Task: estimate the PBEsol+DMFT result for P substituting for N (next to 4 V and 2 W) in V2W2CN3 [Fmm2] (1 in 9).
Answer: largest lasting moment of a d shell in the paramagnet 0.099 μB and largest instantaneous moment of a d shell 1.719 μB